{"compound": "CoAl", "space_group": "P2_13, No. 198", "system": "same cell size and shape as PtAl", "method": "MS2", "magnetic moment [μB/atom]": 0.56}
{"compound": "Hf2Mn6B", "space_group": "Fm-3m, No. 225", "method": "DFT-PBEsol", "magnetic moment [μB/atom]": 1.17}
{"compound": "Fe6In2SnPb3", "space_group": "Imm2, No. 44", "method": "r²SCAN+rVV10", "remark": "not the ground state", "magnetic moment [μB/atom]": 1.23}
{"compound": "H8Ni3P2O12", "space_group": "P21/c", "method": "DFT-PBEsol", "magnetic moment [μB/atom]": 0.24}
{"compound": "Co5Fe3", "space_group": "Pmmm, No. 47", "method": "DFT-PBEsol", "magnetic moment [μB/atom]": 2.07}
{"compound": "Zr2TaMn3", "space_group": "P4/mmm, No. 123", "system": "same cell size and shape as Ti2TaMn3", "method": "DFT-PBEsol", "remark": "doubtful", "magnetic moment [μB/atom]": 0.00}
{"compound": "ReTe2", "space_group": "P-6m2, No. 187", "system": "same cell size and shape as WTe2", "method": "hybrid DFT (HSE06)", "remark": "doubtful", "magnetic moment [μB/atom]": 0.33}
{"compound": "CoPd", "space_group": "P4/nmm, No. 129", "method": "hybrid DFT (HSE06)", "magnetic moment [μB/atom]": 1.13, "measured": "CoPd (phase not stated): saturation moment per atom 1.16 μB"}
{"compound": "Ga2CrTeO8", "space_group": "Cmmm, No. 65", "system": "biaxially strained by -1.2% in the (001) plane", "method": "LAK", "magnetic moment [μB/atom]": 0.17}
{"compound": "post-perovskite Fe2O3", "method": "MS-B86bl", "magnetic moment [μB/atom]": 1.20, "measured": "Fe2O3 (γ): saturation moment per atom 0.46 μB"}
{"compound": "Mo2TiVO8", "space_group": "Cmmm, No. 65", "method": "HISS", "remark": "not the ground state", "magnetic moment [μB/atom]": 0.25}
{"compound": "SrCrF6", "space_group": "R-3m, No. 166", "method": "vdW-DF2", "magnetic moment [μB/atom]": 0.25}